| Crystal | System | Functional | Remark | Hf 4f7/2 chemical shift referenced to the substrate's own Hf 4f7/2 line [eV] | Initial-state part of BE(Hf 4f7/2) − BE(substrate Hf 4f7/2) [eV] | Screening component of the substrate-referenced hafnium 4f7/2 binding-energy shift [eV] |
|---|---|---|---|---|---|---|
| hydroxylated monoclinic HfO2(001), with 7.6 bridging OH per nm² | surface Hf atom (bonded to 6 O, and to N of the adsorbate; 1.1 Å below the adsorbate-free surface's top heavy atom) beside reacted Sn(NMe2)4 (turned into C8H25N4Sn (with H from the slab, on Hf and O)), coverage 0.95 per nm² | r2SCAN ΔSCF on r2SCAN+rVV10 geometries | its lab check passed, but had no case like this; other products may be lower; less sure for a transition metal in a compound | 0.06 | 0.02 | 0.04 |